Formula & Space group & Theory & Remark & Result \\
\hline
europium(II) molybdate (EuMoO$_{4}$) & I4$_{1}$/a & r²SCAN & - & bulk modulus K 81 GPa \\
neodymium aluminate (NdAlO$_{3}$) & R$\bar{3}$c & HSE & 4f levels left out & calculated minimum direct band gap 5.79 eV \\